Simulation summary

Task: estimate the r2SCAN+rVV10 result for MoO2Cl2 adsorbed on a full inhibitor layer of methanesulfonic acid (bound by MeSO3H + OH* → CH3SO3* + H2O; 3.6 per nm²), less one molecule per cell, on amorphous Al2O3 with 7.2 OH per nm² (1.11 nm² cell) (remark: one patch of a glass that a learned potential made; the slab has a lower form).
Answer: shortest distance from the molecule's Mo to an inhibitor's O 2.16 Å, shortest distance from the molecule's O to the surface's Al 1.96 Å, height of the precursor's Mo above the undisturbed layer's top heavy atom -1.4 Å and net Bader charge of the adsorbed molecule -0.17 e